Ba$_2$Pd$_4$AlSn (space group P$\bar{3}$m1, trigonal) | r2SCAN | electric field gradient V$_{zz}$ at Ba -15.4 ×10²¹ V/m² | Ba-site field-gradient asymmetry parameter 0.00 | Ba NQCC (absolute value) 87.7 MHz | frequency of the uppermost Ba NQR line 43.8 MHz | electric field gradient V$_{zz}$ at Al 3.46 ×10²¹ V/m² | Al-site field-gradient asymmetry parameter 0.00
C$_{17}$H$_{14}$CoN$_2$O$_4$ (space group P$\bar{1}$, triclinic) | r²SCAN+rVV10 | electric field gradient V$_{zz}$ at Co -6.72 ×10²¹ V/m² | Co-site field-gradient asymmetry parameter 0.32 | Co NQCC (absolute value) 68.2 MHz | frequency of the uppermost Co NQR line 14.5 MHz
Mg$_3$AuAl$_3$Ge$_2$ (space group P$\bar{6}$2m, hexagonal) | r2SCAN | electric field gradient V$_{zz}$ at Mg -0.58 ×10²¹ V/m² | Mg-site field-gradient asymmetry parameter 0.33 | Mg NQCC (absolute value) 2.77 MHz | frequency of the uppermost Mg NQR line 0.814 MHz | electric field gradient V$_{zz}$ at Al 0.88 ×10²¹ V/m² | Al-site field-gradient asymmetry parameter 0.78
K3NaMo2O8 (space group P-3m1) | r2SCAN | electric field gradient V$_{zz}$ at Na -0.79 ×10²¹ V/m² | Na-site field-gradient asymmetry parameter 0.00 | Na NQCC (absolute value) 1.99 MHz | frequency of the uppermost Na NQR line 0.996 MHz | electric field gradient V$_{zz}$ at Mo -5.28 ×10²¹ V/m² | Mo-site field-gradient asymmetry parameter 0.00
C10H14AgNO6S (space group P21) | r²SCAN+rVV10 | electric field gradient V$_{zz}$ at Ag 15.7 ×10²¹ V/m² | Ag-site field-gradient asymmetry parameter 0.90 | electric field gradient V$_{zz}$ at N -6.89 ×10²¹ V/m² | N-site field-gradient asymmetry parameter 0.38 | N NQCC (absolute value) 3.40 MHz | frequency of the uppermost N NQR line 2.88 MHz
Rb$_3$Nb(O$_2$)$_4$ (space group I$\bar{4}$2m, tetragonal) | r2SCAN | electric field gradient V$_{zz}$ at Nb -13.3 ×10²¹ V/m² | Nb-site field-gradient asymmetry parameter 0.00 | Nb NQCC (absolute value) 103 MHz | frequency of the uppermost Nb NQR line 17.2 MHz
TaFeNiRh (space group Pmmm) | r2SCAN | electric field gradient V$_{zz}$ at Ta -2.44 ×10²¹ V/m² | Ta-site field-gradient asymmetry parameter 0.48 | Ta NQCC (absolute value) 187 MHz | frequency of the uppermost Ta NQR line 39.1 MHz | electric field gradient V$_{zz}$ at Fe 3.03 ×10²¹ V/m² | Fe-site field-gradient asymmetry parameter 0.98
Cs6UO6 (space group R-3) | r²SCAN+rVV10 | electric field gradient V$_{zz}$ at Cs -18.8 ×10²¹ V/m² | Cs-site field-gradient asymmetry parameter 0.70 | Cs NQCC (absolute value) 1.56 MHz | frequency of the uppermost Cs NQR line 0.316 MHz | electric field gradient V$_{zz}$ at U 3.38 ×10²¹ V/m² | U-site field-gradient asymmetry parameter 0.00